When SrTiO3 (space group Amm2) (+1% biaxial strain in the (010) plane) is calculated with WC, the computed smallest valence-to-conduction band gap at the same k-point is 2.492 eV. Measurements on unstrained SrTiO3 (cubic perovskite) find a smallest direct gap of 3.75 eV (Γ-Γ).
We ran PET-OMat-S (machine-learned potential) on ordered PtNiGe0.75Si1.25 (space group Pm, No. 6) (remark: without LO-TO splitting) and found that its highest Γ-point phonon frequency is 422 1/cm.
We ran rev-vdW-DF2 on Al3As2Sb (space group Imm2, No. 44) and found that its bulk modulus K is 60 GPa.
When Ti5CN4 (space group I4/m, No. 87) is calculated with r²SCAN, the density of states within about 0.2 eV of the Fermi energy is 0.376 states/eV per atom.
When Y6MoO12 (yttrium molybdenum oxide) (space group R-3, No. 148) is calculated with PBEsol (remark: doubtful: it includes the strain energy of another functional's geometry), the ΔH_f is -3.40 eV/atom.
We ran HSE06@PBE on In2GaAlS6 (space group P-6m2) and found that its computed VBM–CBM gap is 1.02 eV.
When Mo2GaC MAX phase ((0001) biaxial strain, ε = +1.2%) is calculated with r²SCAN+rVV10, the density of states within about 0.2 eV of the Fermi energy is 0.541 states/eV per atom.
When Pb2TiSnO6 (lead titanium tin oxide) (space group Pmm2, No. 25) is calculated with PBEsol, the average volume per atom is 13.2 Å³/atom.